First-principles data

cubic Y$_{2}$MnSe$_{4}$ (111) surface in Fd-3m, cubic, terminated by a half layer of Y, with Mn beneath; r2SCAN+rVV10; filled surface states above valence top: 0.45 eV; tensile surface stress averaged over directions: 0.2 N/m
orthorhombic YZr$_{2}$F$_{11}$ (112) surface in Ibam, orthorhombic, terminated by a half layer of F, with F beneath, from the bulk band edges; HSE06; electron affinity: 3.98 eV
cubic Rb$_{3}$BiSe$_{3}$ (110) surface in P2$_{1}$3, cubic, Se-terminated, with Rb beneath; r2SCAN+rVV10; surface energy: 0.30 J/m2
rhombohedral AuInO$_{2}$ (01-15) surface in R-3m, rhombohedral, terminated by a half layer of Au, with O beneath; r²SCAN; outer atoms move out from slab middle (Au): -0.93 Å
cubic ordered In$_{0.25}$Ga$_{0.75}$As (100) surface in P-43m, cubic, terminated by a half layer of Ga, with 2 As beneath; r2SCAN+rVV10; computed gap at face: 0.62 eV
triclinic Pr$_{2}$MoB$_{2}$O$_{9}$ in P-1, triclinic, substitutional Be on the B site, Wyckoff position 2i (0.24, 0.75, 0.84); r2SCAN with HSE06 band edges; unpaired electrons (charge +1): 0.00; unpaired electrons (charge 0): 1; unpaired electrons (charge -1): 0.00
monoclinic ordered CuBSe$_{0.5}$S$_{1.5}$ (20-1) surface in C2, monoclinic, Cu-terminated, with S beneath, from the bulk band edges; HSE06; ionization potential: 5.29 eV
monoclinic GaAlTe$_{3}$ in Cc, monoclinic, Te monovacancy, at (0.4, 0.08, 0.65) on Wyckoff site 4a, growth optimized to form this defect; r2SCAN+rVV10 with HSE06 band edges (remark: further charges may be stable); formation energy with Fermi level in mid gap: 1.40 eV
Rb4Au7Sn2 in R-3m, (10-11) surface, ending in RbAu over 2 Au and, on the other side, ending in Au over RbAu; r²SCAN; mean surface energy: 0.45 J/m²; mean tensile surface stress averaged over directions: 0.1 N/m
CuMg2GaS4 in I-42m, F on S's site; r2SCAN with HSE06 band edges; zero phonon line (hole capture at charge 0): 1.83 eV; relaxation energy (hole capture at charge 0): 0.81 eV; mean phonon energy (hole capture at charge 0): 24 meV; lower bound on the Huang Rhys factor (hole capture at charge 0): 33.9; classical barrier to nonradiative capture (hole capture at charge 0): 0.31 eV; emission peak if radiative (hole capture at charge 0): 1.01 eV
melilite-type Ba$_{2}$CuGe$_{2}$O$_{7}$ (110) surface, GeO-terminated, with 2 O beneath, from the bulk band edges; HSE06; electron affinity: 3.26 eV
orthorhombic Cu$_{2}$SiS$_{3}$ (110) surface in Cmc2$_{1}$, orthorhombic, CuSiS$_{2}$-terminated, with Cu$_{2}$S$_{2}$ beneath; r²SCAN; empty surface states below conduction bottom: 0.12 eV; tensile surface stress averaged over directions: 0.0 N/m
rock-salt rhodium monohydride (110) surface, terminated by a half layer of RhH, with RhH beneath; r²SCAN; outer atoms move out from slab middle (Rh): -0.20 Å; outer atoms move out from slab middle (H): -0.21 Å
monoclinic Sr$_{9}$Cu$_{2}$Zn$_{4}$O$_{14}$ in C2/m, monoclinic, Cu on the Zn site, Wyckoff position 4i (0.4, 0, 0.46), at the chemical potential limit that most favours the defect; r2SCAN with HSE06 band edges (remark: further charges may be stable); formation energy with Fermi level at valence band top (charge 0): 0.72 eV; formation energy with Fermi level at valence band top (charge -1): 2.84 eV
double perovskite barium indium tantalate, substitutional Co on the Ta site, at the allowed chemical potentials that minimize its formation energy; r2SCAN with HSE06 band edges; formation energy with Fermi level at valence band top (charge -3): 8.82 eV; formation energy with Fermi level at valence band top (charge -4): 14.51 eV
orthorhombic LuBiO$_{3}$ in Pnma, orthorhombic, O monovacancy, 8d site (0.18, 0.56, 0.67); r2SCAN with HSE06 band edges (remark: further charges may be stable); zero phonon line (hole capture at charge 0): 2.00 eV; relaxation energy (hole capture at charge 0): 0.72 eV; mean phonon energy (hole capture at charge 0): 41 meV; lower bound on the Huang Rhys factor (hole capture at charge 0): 17.5; classical barrier to nonradiative capture (hole capture at charge 0): 0.56 eV; emission peak if radiative (hole capture at charge 0): 1.27 eV